[ωB97X-D3(BJ)] homogeneous gas-phase protolytic reaction between TiH₂Cl₂ and H₂ producing TiH₃Cl and HCl: Ti-H distance (new bond, first product) = 1.68 Å, MBO(Ti–H) for the new bond in the first product = 0.97, partial atomic charge (Hirshfeld) on Ti in product 1 = 0.52 e, distance between the newly bonded H and Cl atoms in the second product = 1.28 Å, MBO of the newly formed H–Cl bond in product 2 = 0.99
[r²SCAN+rVV10//rev-vdW-DF2] the reaction COH* → CO* + H* on Rh(100) (remark: not checked against measurements): reaction energy with each species adsorbed separately = -0.69 eV
[DFT-PBEsol] cubic Co (cobalt) [No. 225], in shear on (111) along [-1-12], other stresses relaxed (remark: past the first instability in PBEsol): Cauchy shear stress at 17.5% shear strain = 17.4 GPa, Cauchy shear stress at 21% shear strain = 19.4 GPa, Cauchy shear stress at 24.5% shear strain = 19.6 GPa, Cauchy shear stress at 28% shear strain = 19.3 GPa, Cauchy shear stress at 31.5% shear strain = 19.1 GPa
[HISS] interstitial O near the interface of SiO2 on Si(111), 0.6 Å into the Si from interface 1, bonded to 2 Si at charge 0, bonded to 2 Si at charge -2 (remark: one site in one model; one charge is only metastable; its depth differs with its charge; the same calculation in HSE06 missed its lab check): E_t − E_v (0/-2), Si = 2.83 eV